DFT results

Rb2Mn2C12O12·2H2O (P21/c) by r²SCAN+rVV10 shifted to the HSE06 gap => threshold energy for direct absorption of 10 per micrometer 3.46 eV
Pb2ZrTiO6 (P4mm), electrons by HSE06 + SOC => S at carrier concentration 1e+18 cm⁻³ and T = 900 K -518 μV/K, S at carrier concentration 1e+19 cm⁻³ and T = 900 K -323 μV/K, S at carrier concentration 1e+20 cm⁻³ and T = 900 K -156 μV/K, S at carrier concentration 1e+21 cm⁻³ and T = 900 K -106 μV/K
antimonene on BiClTe by r²SCAN+rVV10 => interface dipole 0.014 eV
intermetallic LaAuZn (P6$_3$/mmc), Au-197 Moessbauer spectrometry by r2SCAN meta-GGA => Au quadrupole splitting 4.27 mm/s, V$_{zz}$(Au) 40.3 ×10²¹ V/m², EFG asymmetry parameter η at the Au site 0.00